Calculated properties

We ran optB86b-vdW on Al1 Ga1 P1 Se1 in No. 166 and found that its formation energy from the elements is -0.61 eV atom⁻¹.
We ran DFT-r2SCAN on Cu1 Ni1 Y2 in No. 225 and found that its formation energy from the elements is -0.26 eV atom⁻¹.
When Mo1 P1 Ru1 in No. 62 is calculated with DFT-r2SCAN, the formation energy from the elements is -0.56 eV atom⁻¹.
When B1 P1 in No. 186 is calculated with DFT-r2SCAN, the formation energy from the elements is -0.48 eV atom⁻¹. Experimentally, B1 P1 (cubic, F-43m) has a formation enthalpy of -29 kcal/mol (295 K, from violet phosphorus).
We ran DFT-PBE on Cs1 Ge5 Sr4 in No. 63 and found that its formation energy from the elements is -0.52 eV atom⁻¹.
When Mg1 Pb1 Pd2 in No. 225 is calculated with DFT-r2SCAN, the formation energy from the elements is -0.47 eV atom⁻¹.
When Be4 H1 Hf3 in No. 44 is calculated with DFT-r2SCAN, the formation energy from the elements is -0.24 eV atom⁻¹.
We ran DFT-r2SCAN on Ta2SiAs2 in I-4m2 and found that its formation energy from the elements is -0.57 eV atom⁻¹.
When Ba3Al5 in P63/mmc is calculated with DFT-r2SCAN, the formation energy from the elements is -0.29 eV atom⁻¹.
We ran r2SCAN+rVV10 on Bi1 Li1 Rh1 in No. 62 and found that its formation energy from the elements is -0.31 eV atom⁻¹.
When Ba2 Ga1 Ir1 in No. 59 is calculated with DFT-r2SCAN, the formation energy from the elements is -0.42 eV atom⁻¹.
When Al1 B4 N1 O6 in No. 186 is calculated with DFT-r2SCAN, the formation energy from the elements is -2.57 eV atom⁻¹.
We ran r2SCAN+rVV10 on Hg1 O7 U2 in No. 166 and found that its formation energy from the elements is -2.66 eV atom⁻¹.
We ran DFT-r2SCAN on Sr2PbO4-type Cd2SnO4 and found that its formation energy from the elements is -1.55 eV atom⁻¹.
When B1 Nb1 Rh3 in No. 221 is calculated with DFT-r2SCAN, the formation energy from the elements is -0.30 eV atom⁻¹.
When antiperovskite Sc3InN is calculated with DFT-PBE, the formation energy from the elements is -1.12 eV atom⁻¹.
We ran DFT-r2SCAN on hcp Cd in No. 194 and found that its formation energy from the elements is 0.00 eV atom⁻¹. When Cd (α) is measured, the formation enthalpy is -0.14 kcal/mol (298 K, relative to γ-Cd).
When Cl2 Cs1 Li1 in No. 129 is calculated with r2SCAN+rVV10, the formation energy from the elements is -2.23 eV atom⁻¹.
We ran r2SCAN+rVV10 on Br2 N2 Nb1 Sc1 in No. 13 and found that its formation energy from the elements is -1.61 eV atom⁻¹.
When Cd1 Hg1 O2 in No. 166 is calculated with r2SCAN+rVV10, the formation energy from the elements is -0.89 eV atom⁻¹.
We ran r2SCAN+rVV10 on Ba1 In2 Te4 in No. 66 and found that its formation energy from the elements is -0.96 eV atom⁻¹.
When Ni2RuZnGa2 in Cmmm is calculated with DFT-r2SCAN, the formation energy from the elements is -0.33 eV atom⁻¹.
When I1 La2 Os2 in No. 187 is calculated with DFT-r2SCAN, the formation energy from the elements is -0.70 eV atom⁻¹.
We ran DFT-r2SCAN on La1 N1 in No. 63 and found that its formation energy from the elements is -1.38 eV atom⁻¹. Experimentally, La1 N1 (Fm-3m) has a formation enthalpy of -301.7 kJ/mol (298 K).